Q: What does DFT (LDA) give for trigonal Se (space group P3221) (remark: doubtful: it includes the strain energy of another functional's geometry)?
A: The energy per atom referenced to the P3121 structure is 0.04 meV atom⁻¹.

Task: estimate the DFT-PBE result for trigonal AlNO<sub>4</sub> (space group No. 154) (remark: doubtful: it includes the strain energy of another functional's geometry).
Answer: energy per atom referenced to the P3121 structure -0.01 meV atom⁻¹